[r2SCAN meta-GGA] Zr3ZnO (Cmcm, #63): magnetic moment = 0.00 μB per atom
[HSE06 hybrid DFT] Li2Ga7 (Cm, #8): calculated least direct gap = 0.89 eV, calculated band gap with spin-orbit coupling = 0.30 eV
[r2SCAN meta-GGA] CaCuP (P63/mmc, #194): shear modulus = 57 GPa, Young's modulus = 138 GPa
[G0W0 with the Bethe-Salpeter equation (from r2SCAN)] MgAl10O16 (P2/m, #10): calculated optical gap by G0W0 and the Bethe-Salpeter equation = 7.01 eV, calculated binding energy of the exciton that the optical gap counts = 0.55 eV
[diffusion Monte Carlo on cohesion (with LDA's fixed nodes, against r2SCAN+rVV10)] Ba2CaP2 (P21/c): correction by diffusion Monte Carlo to the cohesive energy = -0.32 eV per atom
[PET-MAD, by classical dynamics] Li2SiS3 (Cmc21), element: Li, temperature: 700, vacancies: 0 (remark: an upper limit): log10 of Li's tracer diffusion coefficient (or its upper limit) at 700 K in the perfect crystal, in dynamics under a universal potential = -8.05 cm²/s, log10 of Li's ionic conductivity (or its upper limit) at 700 K in the perfect crystal, in dynamics under a universal potential = -3.21 S/cm
[r2SCAN meta-GGA] NpNbO4 (C2/c, #15): largest atomic moment = 3.38 μB, magnetisation = 0.00 T, lead of parallel spins over the best other order = -5 meV per magnetic atom
[r2SCAN meta-GGA] Ba8Sb4O17(010) (Cm, #8): surface energy = 0.68 J/m²
[HSE06 hybrid DFT] CsAsO3 (Pbcm, #57): volume = 23.7 Å³ per atom
[r2SCAN meta-GGA] W3NiB3(130) (Cmcm, #63), spin polarization neglected: surface energy = 3.04 J/m²
[r2SCAN+rVV10] BaAs2P (P-1, #2): shear modulus = 26 GPa, Young's modulus = 66 GPa
[r2SCAN+rVV10] Zn2SiTe4 (I-4, #82): formation energy = -0.33 eV per atom
[r2SCAN meta-GGA] ferroelectric LiTaO3: shear modulus = 93 GPa, Young's modulus = 226 GPa; vs measured: shear modulus = 92.02 GPa (trigonal, 298 K, Hill average of measured adiabatic single-crystal elastic constants), Young's modulus = 200 GPa (approximate value)
[r2SCAN meta-GGA] Pd2HfIn (Fm-3m): magnetic moment = 0.00 μB per atom
[HSE06 hybrid DFT] Ca3C3Cl2 (Cmcm, #63): calculated least direct gap = 2.08 eV
[r2SCAN meta-GGA] Th2TiAl3 (R-3m, #166): density = 7.54 g/cm³, energy above competing phases = -3 meV/atom, cohesive energy = 4.96 eV/atom, states at Fermi level = 0.89 per eV per atom